Q: What does DFT (r2SCAN) give for Ca$_2$MgPd$_3$Sb$_4$ [P$\bar{4}$m2, no. 115]?
A: The elastic stiffness C11 is 90.0 GPa, the elastic stiffness C12 is 64.6 GPa, the elastic stiffness C13 is 63.1 GPa, the elastic stiffness C33 is 129 GPa, the elastic stiffness C44 is 18.2 GPa and the elastic stiffness C66 is 27.2 GPa.

Q: What does DFT (r2SCAN) give for Ce$_2$RhSi$_3$ [P6/mmm, no. 191]?
A: The site-resolved magnetic moment (Rh) is -0.06 μ_B.

Task: estimate the DFT (r2SCAN) result for CsLiPdF$_6$ [P312, no. 149].
Answer: Bader partial charge averaged over Cs sites 0.96 e, Bader partial charge averaged over Li sites 0.92 e, Bader partial charge averaged over Pd sites 1.89 e and Bader partial charge averaged over F sites -0.63 e

Q: What does r2SCAN+rVV10 give for Y$_5$Si$_2$Te$_2$ [Cmce, no. 64]?
A: The magnetization is 0.092 T and the Fermi-level spin polarization is -12 %.

Q: What does r2SCAN+rVV10 give for Cs$_4$Zr$_3$Se$_{14}$ [C2/c, no. 15]?
A: The calculated min. direct gap is 1.74 eV.

Task: estimate the DFT (r2SCAN) result for Pd7B3 [P63mc].
Answer: resistivity × MFP, worst axis 27.5 ×10⁻¹⁶ Ω m²

Task: estimate the DFT (r2SCAN) result for weberite-type Ho$_3$TaO$_7$.
Answer: Ta–O nearest-neighbor distance 1.92 Å and Ho–O nearest-neighbor distance 2.19 Å

Q: What does DFT (r2SCAN) give for Cu2CdSnSe2S2 [C2]?
A: The principal EFG component V$_{zz}$ at the Cu site is -1.76 ×10²¹ V/m², the electric field gradient asymmetry η at the copper nucleus is 0.67, the Cu quadrupolar coupling constant C$_Q$ (absolute value) is 9.39 MHz, the maximum copper nuclear quadrupole resonance (NQR) frequency is 5.03 MHz, the principal EFG component V$_{zz}$ at the Cd site is 1.10 ×10²¹ V/m² and the electric field gradient asymmetry η at the cadmium nucleus is 0.29.

Q: What does r2SCAN+rVV10 shifted to the HSE06 gap give for RbBiGeS4 [P21/c]?
A: The calculated energy difference ΔE (absorption onset minus band gap) is 0.32 eV, the direct absorption onset at α = 10 μm⁻¹ is 3.41 eV, the optical absorption coefficient for vertical transitions at a wavelength of 589 nm is 0.00 per μm and the ideal solar cell efficiency η (thickness L = 0.5 μm, direct absorption) is 5.8 %.

Q: What does DFT (r2SCAN) give for TiWB [Cmcm, no. 63]?
A: The volume-specific absorption cross-section σ$_{abs}$/V of a small sphere in H₂O (400–700 nm) is 11 μm²/μm³ and the volume-specific absorption cross-section σ$_{abs}$/V of a small sphere in H₂O (700–1350 nm) is 5.0 μm²/μm³.

Task: estimate the r2SCAN+rVV10 result for YPTeSe$_3$ [P$\bar{1}$, no. 2].
Answer: 4p-projected electron count per Se site in the occupied bands 4.4 and occupied Se 4p band centre relative to the VBM -2.82 eV

Q: What does DFT (r2SCAN) give for SrSc$_2$Pt$_2$ [I4/mmm, no. 139]?
A: The imaginary part of the interband dielectric function at 3 eV is 6.9 and the imaginary part of the interband dielectric function at 5 eV is 8.3.

Task: estimate the r2SCAN+U+rVV10 result for InNiRbCl6 [P312].
Answer: total magnetic moment per atom 0.22 μB per atom

Q: What does DFT (r2SCAN) give for La$_3$(TeO$_6$)(BO$_3$) [P6$_3$, no. 173]?
A: The K$_0$ is 112 GPa.

Task: estimate the DFT (r2SCAN) result for Tl(NO3)2 [P1].
Answer: elastic stiffness C24 0.4 GPa, elastic stiffness C25 1.3 GPa, elastic stiffness C26 -1.2 GPa, elastic stiffness C34 -4.2 GPa, elastic stiffness C35 -1.6 GPa and elastic stiffness C36 0.7 GPa

Task: estimate the DFT (r2SCAN) result for Heusler MgNi$_2$In [Fm$\bar{3}$m, no. 225].
Answer: real part of the relative permittivity at 633 nm -4.5 and Im(ε) at 633 nm 9.5